DFT results

Ni2S4Sr [P21/m, no. 11] / r2SCAN / formation energy -0.95 eV per atom
FeP3O9 [Cc] / r2SCAN+U / elastic constant (C11) 137 GPa / elastic constant (C12) 35.2 GPa / elastic constant (C13) 18.3 GPa / elastic constant (C22) 118 GPa / elastic constant (C23) 31.1 GPa / elastic constant (C33) 98.5 GPa
C14H10ClNO2 [Cc] / r2SCAN+rVV10 / electron effective mass 16.00 electron masses
Al2BCa2MnO16Si4 [P-1, no. 2] / r2SCAN+U / mean Bader basin volume (Ca) 12.3 Å³ / mean Bader basin volume (Mn) 10.7 Å³ / mean Bader basin volume (Al) 3.2 Å³ / mean Bader basin volume (Si) 2.8 Å³ / mean Bader basin volume (B) 1.2 Å³ / mean Bader basin volume (O) 14.5 Å³
C14H14OSe [P-1, no. 2] / r2SCAN+rVV10 / distance to the next valence band 0.02 eV
GaN2Ti4Zn [P-6m2, no. 187] / r2SCAN / interband ε2 (3 eV) 15 / interband ε2 (5 eV) 12
F6MoNa2 [P42/mnm, no. 136] / HSE06 / calculated band gap 2.29 eV
wurtzite-stannite Cu2GeMnSe4 / r2SCAN shifted to the HSE06 gap / refractive index at 589 nm (along a) 2.94 / refractive index at 589 nm (along b) 3.21 / refractive index at 589 nm (along c) 3.37
YSc2MgC [P4/mmm] / r2SCAN / field gradient Vzz (Mg) -0.95 ×10²¹ V/m² / field gradient's asymmetry (Mg) 0.00 / quadrupole coupling size (Mg) 4.55 MHz / highest NQR line (Mg) 1.37 MHz / field gradient Vzz (C) 0.52 ×10²¹ V/m² / field gradient's asymmetry (C) 0.00
Al3MoPt12 [P4/mmm, no. 123] / r2SCAN / volume 14.9 Å³ per atom
Nd7O4Se8V [Pbam, no. 55] / r2SCAN (remark: 4f levels left out) / calculated least direct gap 0.69 eV
CoGeO6Ru [P-31c, no. 163] / r2SCAN+U / quadrupole coupling size (Ge) 6.34 MHz / highest NQR line (Ge) 1.06 MHz / field gradient Vzz (Ru) 5.15 ×10²¹ V/m² / field gradient's asymmetry (Ru) 0.00 / quadrupole coupling size (Ru) 57.3 MHz / highest NQR line (Ru) 17.2 MHz
Au2Ge2MgSr [P-3m1, no. 164] / r2SCAN / unscreened plasma energy of free electrons 4.55 eV / least unscreened plasma energy over polarisations 4.09 eV / lowest plasmon 13.21 eV / plasmonic quality −ε1/ε2 at 633 nm 0.18 / sunlight absorbed by an opaque piece 47 % / daylight through a 10 nm film 39 %
Al2CuSc3 [P4/mmm, no. 123] / r2SCAN (remark: metallic, and in good metals electrons carry most of the heat) / bulk over shear modulus 1.73 / longitudinal sound speed 6.35 km/s / transverse sound speed 3.63 km/s / mean sound speed 4.03 km/s / Debye temperature 453 K / minimum lattice thermal conductivity 1.1 W/(m K)
SrPa(BO3)2 [R-3] / r2SCAN / magnetisation 0.086 T
Rb3Nb3O6(BO3)2 [P31m] / r2SCAN / formation energy -2.73 eV per atom